First-principles data

Fr3CrH6 (francium chromium hydride) in Fm-3m, no. 225 by r2SCAN → conduction-band effective mass 0.51 m_e
CsAgIn2Br8 in P-3 by r2SCAN+rVV10 → conduction-band effective mass 0.38 m_e
Ga2ZrF6 (gallium zirconium fluoride) in C2/m, no. 12 by r2SCAN+rVV10 → conduction-band effective mass 0.78 m_e
CuAuS4 (copper gold sulfide) in P21/m, no. 11 by r2SCAN → conduction-band effective mass 0.71 m_e
NaBiGeS3 in P21/m, no. 11 by r2SCAN+rVV10 → conduction-band effective mass 0.43 m_e
Zn4MnOS4 in Cm, no. 8 by r2SCAN → conduction-band effective mass 0.28 m_e
Y2BiSbO8 in Cmmm by r2SCAN → conduction-band effective mass 0.35 m_e
PbTi2O5 (lead titanium oxide) in Pmmn, no. 59 by r2SCAN → conduction-band effective mass 1.70 m_e